Task: estimate the LAK result for interstitial O in a stack of monoclinic HfO2(010) between W(110) electrodes with 5.6 more O per nm² (interface 1, 1.5 Å from the electrode's surface plane, 9.4×10¹³ /cm²) (remark: one site in one model).
Answer: ΔN_Bader of the electrode due to the defect (positive for electrons gained) -1.06 and net atomic charge of O from Bader analysis -1.26 e

Task: estimate the HSE06 result for Nb on Hf's site in a stack of monoclinic HfO2(001) between Ti3AlC(001) electrodes (2.2 Å from the electrode's outer plane at interface 1, at a site bonded to 6 O, 7.5×10¹³ per cm²) (remark: one site in one model; run without spin).
Answer: ΔN_Bader of the electrode due to the defect (positive for electrons gained) -0.57 and net atomic charge of Nb from Bader analysis 1.24 e

Task: estimate the r2SCAN result for O vacancy in amorphous ZrO2 stack with TiN(001) electrodes and 5.2 extra O per nm² (1.9 Å from the outermost electrode layer at interface 1, site with 1 Ti + 2 Zr nearest neighbours, areal density 8.6×10¹³ cm⁻²) (remark: one site in one model; only metastable here).
Answer: ΔN_Bader of the electrode due to the defect (positive for electrons gained) 0.81 and separation of the closest Ti–Zr pair of neighbours across the vacancy 3.80 Å

Task: estimate the PBEsol result for F_O in a-SiO2 between platinum electrodes with (111) surfaces (2.2 Å from the outermost electrode layer at interface 1, site with 2 Pt + 1 Si nearest neighbours, areal density 9.9×10¹³ cm⁻²) (remark: one site in one model).
Answer: ΔN_Bader of the electrode due to the defect (positive for electrons gained) 0.39 and net atomic charge of F from Bader analysis -0.86 e

Q: What does HSE06 give for Al on Zr's site in a stack of orthorhombic Hf0.5Zr0.5O2 between TiN(111) electrodes with 5.6 more O per nm² (3.1 Å from the electrode's outer plane at interface 2, in the orthorhombic Hf0.5Zr0.5O2, at a site bonded to 6 O, 6.3×10¹³ per cm²) (remark: one site in one model; run without spin)?
A: The ΔN_Bader of the electrode due to the defect (positive for electrons gained) is -0.41 and the net atomic charge of Al from Bader analysis is 2.56 e.

Task: estimate the HSE06 result for N on O's site in a stack of amorphous HfO2 and amorphous SiO2 between TiN(001) electrodes with 1.7 more O per nm² (interface 2 (with the amorphous SiO2), 2.1 Å from the electrode's outermost plane, site with 1 Si + 1 Ti neighbours, 8.6×10¹³ per cm²) (remark: one site in one model).
Answer: ΔN_Bader of the electrode due to the defect (positive for electrons gained) -0.22 and net atomic charge of N from Bader analysis -1.70 e

Q: What does LAK give for an O vacancy in a stack of monoclinic HfO2(001) between TaC(001) electrodes (4.7 Å from the electrode's outer plane at interface 2, in the monoclinic HfO2, at a site bonded to 3 Hf, 7.5×10¹³ per cm²) (remark: one site in one model)?
A: The ΔN_Bader of the electrode due to the defect (positive for electrons gained) is 0.48.

Task: estimate the r2SCAN result for an O vacancy in a stack of amorphous Al2O3 between TaN(001) electrodes (1.9 Å from the electrode's outer plane at interface 1, at a site bonded to 2 Al + 1 Ta, 8.0×10¹³ per cm²) (remark: one site in one model; unstable Bader basins).
Answer: ΔN_Bader of the electrode due to the defect (positive for electrons gained) 0.73

Q: What does HSE06 give for Mg replacing Si in the Mo(110) / a-SiO2 / Mo(110) stack with 1.8 O atoms per nm² in excess (interface #1, 3.2 Å from the electrode's outermost atomic layer, in amorphous SiO2, CN = 4 (O), 8.9×10¹³/cm²) (remark: one site in one model; includes another atom's leaving its site)?
A: The ΔN_Bader of the electrode due to the defect (positive for electrons gained) is -1.22 and the net atomic charge of Mg from Bader analysis is 1.76 e.

Q: What does HSE06 give for O vacancy in amorphous Al2O3 stack with TiN(001) electrodes and 5.2 extra O per nm² (interface #2, 3.8 Å from the electrode's outermost atomic layer, in amorphous Al2O3, CN = 3 (Al), 8.6×10¹³/cm²) (remark: one site in one model)?
A: The ΔN_Bader of the electrode due to the defect (positive for electrons gained) is 0.73 and the closest Al-Al approach across the vacancy is 3.22 Å.

Task: estimate the r2SCAN result for interstitial N in a TiN(001)/a-HfO2/TiN(001) stack with an excess of 5.2 O per nm² (interface 1, 1.2 Å from the electrode's surface plane, 8.6×10¹³ /cm²) (remark: one site in one model; includes another atom's leaving its site).
Answer: ΔN_Bader of the electrode due to the defect (positive for electrons gained) -1.26, length of the N atom's shortest bond, to N 1.38 Å and net atomic charge of N from Bader analysis -0.92 e

Task: estimate the PBEsol result for Ru on Al's site in a stack of amorphous Al2O3 between Ru(0001) electrodes (2.0 Å from the electrode's outer plane at interface 1, at a site bonded to 3 O + 2 Ru, 10.5×10¹³ per cm²) (remark: one site in one model).
Answer: ΔN_Bader of the electrode due to the defect (positive for electrons gained) -0.74 and net atomic charge of Ru from Bader analysis 0.64 e

Task: estimate the HSE06 result for interstitial Cl in a stack of amorphous Al2O3 between Mo(110) electrodes with 6.2 more O per nm² (2.2 Å from the electrode's outer plane at interface 1, 8.9×10¹³ per cm²) (remark: one site in one model; includes another atom's leaving its site).
Answer: ΔN_Bader of the electrode due to the defect (positive for electrons gained) -0.41 and net atomic charge of Cl from Bader analysis -0.83 e

Q: What does HSE06 give for interstitial O in a stack of monoclinic HfO2(010) between Mo(110) electrodes with 5.6 more O per nm² (interface 1, 1.3 Å from the electrode's surface plane, 9.4×10¹³ /cm²) (remark: one site in one model)?
A: The ΔN_Bader of the electrode due to the defect (positive for electrons gained) is -0.98 and the net atomic charge of O from Bader analysis is -1.24 e.

Task: estimate the LAK result for N on O's site in a stack of amorphous SiO2 between TiN(001) electrodes with 1.7 more O per nm² (1.9 Å from the electrode's outer plane at interface 1, at a site bonded to 2 Si + 1 Ti, 8.6×10¹³ per cm²) (remark: one site in one model).
Answer: ΔN_Bader of the electrode due to the defect (positive for electrons gained) -0.46 and net atomic charge of N from Bader analysis -2.24 e

Q: What does r2SCAN give for interstitial H in an amorphous SiO2 stack with Ru(0001) electrodes on both sides and 1.1 extra O per nm² (interface 1, 1.1 Å from the electrode's surface plane, 10.5×10¹³ /cm²) (remark: one site in one model)?
A: The ΔN_Bader of the electrode due to the defect (positive for electrons gained) is -0.28, the net atomic charge of H from Bader analysis is -0.29 e and the shortest interatomic distance from the H atom to a bonded neighbor, Ru is 1.86 Å.